Simulation summary

Within CCSD(T)//ωB97X-D3(BJ), gaseous PEt3 (name: triethylphosphine) (remark: not checked against measurements) is found to have an adiabatic ionization energy of 7.58 eV. Within ωB97M-V//ωB97X-D3(BJ), the gas-phase dissociation ScMe⁺ → Sc + CH3⁺ (remark: not checked against measurements) is found to have a dissociation energy at 0 K of 5.88 eV. Within PBE0-D3(BJ)/SMD//B3LYP-D4 with 12 explicit outer waters, [ZnF₂(H₂O)₄](aq) ⇌ [ZnF₂(OH)(H₂O)]⁻(aq) + 2 H₂O + H⁺(aq) (remark: the same calculation in ωB97M-V/SMD missed its lab check; the method's mean absolute error on like measurements is 2.2 log units) is found to have a pKa at 25 °C of 6.7. Within HSE06-D3(BJ)//r²SCAN+rVV10, the etch step (*Si)2SiCl2 + Cl(g) → (*Si)SiCl3 + *Si• (Cl• breaking the Si-Si back bond; once the site has reacted with 1 HCl) on Si(111), with one H on each top Si atom (1.15 nm² cell) (remark: not checked against measurements; the path was followed in a higher electronic state; without the halogen atom's spin-orbit coupling) is found to have a reaction energy (from the separated reactants to the product) of -1.69 eV. the (112̄0) 180° domain wall in wurtzite InN (armchair inversion domain wall, biaxial strain of +2% normal to the polar axis) was studied in r²SCAN+rVV10 (remark: this method missed its lab check; one structure has almost no gap), where its expansion across the wall equals 7 pm. The reaction O-H* + HfCp2Cl2 → O-Hf(C5H5)Cl2* + CpH (HfCp2Cl2 = dichlorobis(cyclopentadienyl)hafnium) on hydroxylated monoclinic ZrO2(-111), with 4.5 bridging OH per nm² (1.33 nm² cell) was studied in optB88-vdW//r²SCAN+rVV10 (remark: r2SCAN+rVV10 missed its lab check on barriers; a higher saddle may lie on the way; a lower path may exist; other bonds change too), where its transition-state energy (relative to the separated reactants) equals -0.46 eV and its largest barrier from a minimum on the path itself equals 1.42 eV. the gas-phase dissociation La(SMe)3 → La(SMe)2 + SMe was studied in ωB97M-V//ωB97X-D3(BJ) (remark: not checked against measurements), where its bond dissociation energy at 0 K equals 3.90 eV. A Zn atom (bonded to 4 O; 3.85 Å from the defect) at an O vacancy (charge +2; the missing O was bonded to 2 In and 1 Ga; nearest metals In at 2.1 Å, In at 2.5 Å, Ga at 2.6 Å, Ga at 3.2 Å and Zn at 3.6 Å) in underdense amorphous InGaZnO₄ of density 5.53 g/cm³ was studied in HSE06 on r²SCAN geometries (remark: such values missed their lab check; a learned potential made the glass; includes a lasting rearrangement of the glass), where its quadrupole coupling C_Q of ⁶⁷Zn equals 22.9 MHz. Within r2SCAN meta-GGA, an O atom (bonded to 3 In; 3.07 Å from the defect) at an O vacancy holding two H (charge 0; as two H on metals; the missing O was bonded to 4 In; nearest metals In at 1.9 Å, In at 2.4 Å, In at 2.6 Å, In at 3.5 Å and In at 3.6 Å) in amorphous oxide with a metal composition of In:Ga:Zn = 2:1:1 (remark: not checked against measurements; a learned potential made the glass; includes a lasting rearrangement of the glass; with the core hole its sign may differ) is found to have an initial-state O 1s binding-energy shift (relative to its element's mean in the defect-free film) of -0.38 eV and an initial-state O 1s binding-energy shift (relative to the same atom without the defect) of -0.01 eV. an O vacancy near the interface of HfO2/SiO2 on Si0.75Ge0.25(001) strained to Si (0.7 Å into the amorphous SiO2 from interface 1, the upper (001) face of Si0.75Ge0.25 against SiO2, total charge +1, reaction: among the atoms of Si-H-Si, a step that breaks Si-H and forms Si-Si and O-H) was studied in r²SCAN + harmonic transition-state theory (remark: one path at one site in one model; a more direct path may be much lower; the products have a lower arrangement; only H's modes are counted; no tunnelling; not checked against measurements), where its kinetic isotope effect on the reverse rate, hydrogen over deuterium (at 125 °C) equals 4.3 and its kinetic isotope effect on the reverse rate, hydrogen over deuterium (at 400 °C) equals 2.5. NH(ads) + O(ads) → OH(ads) + N(ads) on Al/Co-terminated CoAl(110) was studied in rev-vdW-DF2, where its N-H distance in the transition state (breaking bond) equals 1.47 Å, its H-O distance in the transition state (forming bond) equals 1.14 Å, its magnitude of the transition state's imaginary frequency (rigid slab) equals 1114 cm-1, its net Bader charge on the adsorbate in the transition state equals -2.30 e and its zero-point correction to the forward barrier equals -0.13 eV. An O atom (in CHO; bonded to C, and to Ir of the surface) of reacted HCHO (split into CHO (on Ir and O) and H (on Ir)) on Ir(111)-(2×2) with 0.25 ML of O in fcc sites (adsorbed at a surface density of 0.98 × 10¹⁴ per cm²) was studied in r²SCAN on r²SCAN+rVV10 geometries (remark: other products may be lower), where its Bader charge of O (ground state) equals -1.11 e, its Bader charge of O (with the core hole, counting its charge) equals -0.70 e and its adsorbate's gain of Bader electrons with the core hole (which overstates the charge transfer) equals 0.60. Within rev-vdW-DF2, the surface reaction Mo(CO)₆(ads) + O(ads) → Mo(CO)₅(ads) + CO₂(ads) on Mo(321) (remark: a lower path, on which other bonds change too, may exist) is found to have a Mo-C distance in the transition state (breaking bond) of 3.39 Å, a C-O distance in the transition state (forming bond) of 1.69 Å, a magnitude of the transition state's imaginary frequency (rigid slab) of 393 cm-1, a net Bader charge on the adsorbate in the transition state of -4.15 e and a zero-point correction to the forward barrier of 0.03 eV. O on an inner site of N in free-standing monolayer WSi2N4 was studied in HSE06 hybrid DFT, where its most stable charge with Fermi level in mid gap equals 1 e, its highest stable charge equals 1 e and its lowest stable charge equals -1 e. the surface reaction Ru(CH₂CHCH₂)₂(ads) + H(ads) → Ru(CH₂CHCH₂)(ads) + CH₃CHCH₂(ads) on Ru(0001) was studied in optB88-vdW//rev-vdW-DF2 (remark: the same calculation in rev-vdW-DF2 missed its lab check; the barrier may be far too high, as the path may not begin at the reactant's lowest pose), where its activation barrier from the separately adsorbed reactants equals 1.42 eV. Within r²SCAN+rVV10 with PBEsol's Born charges and ε∞, anatase TiO2 with 2 Lu for Ti and 1 O vacancy in 12 formula units (lowest arrangement found, stress-free, space group P1, the ideal anatase cell's axes a ≤ b, single domain at 0 K and fixed strain) (remark: this method missed its lab check) is found to have a permittivity between fields of ±1 MV/cm (along a) of 48.2, a polarization induced by 1 MV/cm (along a, in the stiffer sense) of 3.85 μC/cm², an energy density stored at 1 MV/cm (along a, in the stiffer sense) of 1.86 J/cm³, a polarization induced by 1 MV/cm (along a, in the softer sense) of 4.51 μC/cm² and an energy density stored at 1 MV/cm (along a, in the softer sense) of 2.27 J/cm³. Within r²SCAN+rVV10, TiCl4 adsorbed on bare InP(110) (coverage 0.68 per nm², intact) is found to have a deformation energy of the surface of 0.65 eV, a deformation energy of the adsorbate of 2.83 eV, an interaction energy of the deformed adsorbate and surface of -4.75 eV, a nonlocal dispersion term of the adsorption energy of -0.45 eV, a zero-point energy change on adsorption of 0.01 eV and a highest harmonic wavenumber of the adsorbate of 410 cm-1. Within r²SCAN+rVV10, a vacuum-separated Hf₀.₅Zr₀.₅O₂ (011) slab containing 8 cation planes and constructed from the non-centrosymmetric orthorhombic structure (space group Pca2_1) (polarization along c, alternating Hf and Zr planes, 3 O per 37 Å² cell on each surface replaced by 2 F each) (remark: the same calculation in HSE06 missed its lab check; the k-mesh can miss a band edge) is found to have an ionisation energy (from the bulk band edge, polarization's positive face) of 8.93 eV and an ionisation energy (from the bulk band edge, polarization's negative face) of 10.13 eV. Within transition-state theory on optB88-vdW//r²SCAN+rVV10, the reaction O-H* + HfCp2Me2 → O-Hf(C5H5)2Me* + CH4 (HfCp2Me2 = bis(cyclopentadienyl)dimethylhafnium) at a full inhibitor layer of bis(dimethylamino)dimethylsilane (bound by SiMe2(NMe2)2 + H* → SiC4H12N* + C2H7N; 1.7 per nm²) on amorphous HfO2 with 6.7 OH per nm² (1.19 nm² cell, gas at 10 Pa) (remark: not checked against measurements; one patch of a glass that a learned potential made; with estimated vibrations) is found to have a log10 of the net rate per site in s⁻¹, ignoring competing reactions (150 °C) of -17.2, a log10 of the net rate per site in s⁻¹, ignoring competing reactions (250 °C) of -14.5 and a log10 of the net rate per site in s⁻¹, ignoring competing reactions (350 °C) of -12.5. the reaction Ta(N(CH3)2)2(NH)* → Ta(HN(CH3)2)(N(CH3)2)N* on N-terminated ε-TaN(10-11) was studied in optB88-vdW//rev-vdW-DF2 (remark: the same calculation in rev-vdW-DF2 missed its lab check), where its activation barrier from the adsorbed reactant equals 1.66 eV. SiH₃OC(CH₃)(CHC(CH₃)(O))* → SiH₃* + acac* on Co(0001) (acac: acetylacetonate) was studied in harmonic transition-state theory on r²SCAN+rVV10//rev-vdW-DF2 (remark: the same calculation in rev-vdW-DF2 missed its lab check on barriers; a lower, chelated state may have been missed; the path may rise further; it probably has a faster way to split; only an estimate, as no saddle converged; further bonds break past the saddle), where its log10 of the forward rate constant in s⁻¹ (200 °C) equals 9.6, its log10 of the forward rate constant in s⁻¹ (300 °C) equals 10.1 and its log10 of the forward rate constant in s⁻¹ (400 °C) equals 10.4. Zr3O (space group R-3c) was studied in RPBE//rev-vdW-DF2 (remark: not checked against measurements), where its formation energy equals -1.29 eV/atom. Within PBE0-D3(BJ)/SMD//B3LYP-D4, the aqueous reaction CH6O6Si4 (SMILES C[Si]12O[SiH]3O[SiH](O[SiH](O3)O1)O2) + HF → CH7FO6Si4 (SMILES C[Si]1(F)O[SiH]2O[SiH](O)O[SiH](O2)O1) (undissociated species, c = 1 mol/L, pure H2O as implicit solvent only) (remark: checked against only a few measurements; the continuum hydrates HF too weakly) is found to have a Gibbs energy of reaction at 25 °C of -76.3 kJ/mol. MoO2Cl2 adsorbed on a full inhibitor layer of CF3COOH (bound by CF3COOH + NH2* → C2O2F3* + NH3; 3.4 per nm²) on amorphous Si₃N₄ surface with 4.3 NH₂ nm⁻² and 4.3 NH nm⁻² (supercell area of 1.16 nm²) was studied in r²SCAN+rVV10 (remark: not checked against measurements; one patch of a glass that a learned potential made; the slab has a lower form), where its molecular adsorption energy (negative if bound) equals -0.83 eV.